DFT results

Compound & Symmetry & Case & Method & Remark & Result \\
\hline
amorphous In-Ga-Zn oxide (In:Ga:Zn = 1:3:2) & - & Ga atom (bonded to 4 O; 2.81 Å from the defect) at an O vacancy holding one H (charge +1; as H on metal; the missing O was bonded to 1 In and 2 Ga; nearest metals Ga at 1.8 Å, In at 2.1 Å, Ga at 2.8 Å, Ga at 3.2 Å and Ga at 3.2 Å) & r2SCAN & not checked against measurements; a learned potential made the glass; without the cell's charged background, about 0.2 eV higher per unit of positive charge; with the core hole its sign may differ & Ga 1s binding energy shift without final-state effects, relative to the Ga average in the defect-free film 0.36 eV; Ga 1s BE shift (initial state only, same atom, defective minus pristine) -0.11 eV \\
Pd2Al3 & P-3m1 & interstitial Al, in an open site, not as a dumbbell, lowest such form found & RPBE + dilute-defect thermodynamics with r²SCAN vibrations & not checked against measurements & base-10 logarithm of the equilibrium number of defects per lattice site at 400 °C in the stoichiometric compound -3.4; log10 of the equilibrium defect concentration per lattice site at 400 °C with 0.2 at.% excess Al -3.0; log10 of the equilibrium defect concentration per lattice site at 400 °C with 0.2 at.% excess Pd -3.8 \\
O_i in a-InGaZnO$_4$ & - & at a site where it rests at charge 0 as a peroxide ion, with O bonded to Ga at 1.95 Å, In at 2.29 Å, and O bonded to Ga at 1.90 Å, Zn at 1.97 Å, Fermi level at the conduction band minimum, against ½O2 & r2SCAN & a learned potential made the glass; not checked against measurements, and a related check on crystals missed; a single hole may be bound too weakly; one site in one model & E$_{form}$, charge state -1 0.42 eV \\
unsupported (11$\bar{2}$0) nanosheet of 8 cation layers taken from the wurtzite polymorph of GaN (P6_3mc) & - & uncovered surfaces & PBEsol on r²SCAN+rVV10 geometries & not checked against measurements & surface energy (mean of both faces) 1.86 J m-2; ΔE vs. bulk WZ (P63mc) 416.2 meV per cation; abs. face-to-face vacuum-level offset 0.00 eV \\
AlH3(N(CH3)3) adsorbed on Al/Co-terminated CoAl(110) & - & - & detailed balance with unit sticking on rev-vdW-DF2 & this method missed its lab check on binding energies & log₁₀ of the desorption rate coefficient in s⁻¹ at 200 °C -18.8; log₁₀ of the desorption rate coefficient in s⁻¹ at 300 °C -12.6; log₁₀ of the desorption rate coefficient in s⁻¹ at 400 °C -8.3 \\
an isolated pair of neutral N and Mg atoms & - & lowest electronic state found, spin-unrestricted & scalar-relativistic Hartree-Fock & unlike r2SCAN's & 2M_S at R = 1.8 Å 3 \\
α-quartz SiO2 & P3221 & B on Si's site next to C on O's site, in its lowest form at each charge & HSE06 & not checked against measurements & V$_{rel}$ (q = 0) -18.7 Å^3 \\
pair of neutral Cl and Kr atoms in vacuum & - & lowest state found, referenced to the free atoms & scalar-relativistic Hartree-Fock & not checked against measurements & two-body interaction energy at 0.2 Å separation 11289.1 eV; two-body interaction energy at 0.25 Å separation 6917.5 eV; two-body interaction energy at 0.3 Å separation 4503.6 eV; two-body interaction energy at 0.35 Å separation 3103.2 eV; two-body interaction energy at 0.4 Å separation 2242.7 eV; two-body interaction energy at 0.45 Å separation 1653.6 eV \\